r2SCAN predicts that Zr3TaC4 [Pm-3m] has a surface energy weighted by Wulff facet area fractions of 1.64 J/m2, a Wulff area ratio A_{hkl}/A_total for the dominant form of 100 %, a degree of flatness of the equilibrium particle shape of 1, a degree of elongation of the equilibrium particle shape of 1, a sphericity of the Wulff shape of 0.81 and a nanoparticle formation energy (size 5 nm) of -0.744 eV/atom.
r2SCAN predicts that InNb16O32RbSr6 [Pm] has a surface energy weighted by Wulff facet area fractions of 0.55 J/m2, a Wulff area ratio A_{hkl}/A_total for the dominant form of 75 %, a degree of flatness of the equilibrium particle shape of 5.63, a degree of elongation of the equilibrium particle shape of 1.03, a sphericity of the Wulff shape of 0.57 and a nanoparticle formation energy (size 5 nm) of -2.671 eV/atom.
r²SCAN+D4 predicts that guanajuatite (bismuth selenide) has a surface energy weighted by Wulff facet area fractions of 0.31 J/m2, a Wulff area ratio A_{hkl}/A_total for the dominant form of 41 %, a degree of flatness of the equilibrium particle shape of 1.41, a degree of elongation of the equilibrium particle shape of 1.44, a sphericity of the Wulff shape of 0.84 and a nanoparticle formation energy (size 5 nm) of -0.349 eV/atom.
r2SCAN predicts that Ta5Si11 [C222] has a surface energy weighted by Wulff facet area fractions of 1.37 J/m2, a Wulff area ratio A_{hkl}/A_total for the dominant form of 51 %, a degree of flatness of the equilibrium particle shape of 2.31, a degree of elongation of the equilibrium particle shape of 1, a sphericity of the Wulff shape of 0.82 and a nanoparticle formation energy (size 5 nm) of -0.177 eV/atom.